Calculated properties

formula  system  method  remark  result
an extra In atom in amorphous Zr2Al2O7  mean over cells' lowest sites  r2SCAN+rVV10 on r2SCAN geometries  not checked against measurements; a learned potential made the glass  (3+/1+) charge transition level above the VBM 2.48 eV
reaction Rh(MeCp)(chd)* → Rh(MeCp)* + chd* on Rh(211) precovered with 7.3 CO per nm²  1.78 nm² cell, chd: 1,3-cyclohexadiene  RPBE//rev-vdW-DF2  the saddle has no imaginary mode on a rigid slab; the layer rearranges into a higher form than its reference, and a lower one may exist; the saddle is mainly another motion than the bond's breaking  saddle-point energy with respect to the gaseous reactant 3.69 eV